First-principles data

When Hf6Co16Ge7 in Fm-3m is calculated with DFT-r2SCAN, the magnetic moment is 0.00 μB/atom.
When LuPtI in R-3m is calculated with r2SCAN+D3, the magnetic moment is 0.00 μB/atom.
When Cs2CoAl2O5 in R-3m is calculated with r2SCAN+U, the magnetic moment is 0.00 μB/atom.
We ran r2SCAN+rVV10 on CsSnBi in Imm2 and found that its magnetic moment is 0.00 μB/atom.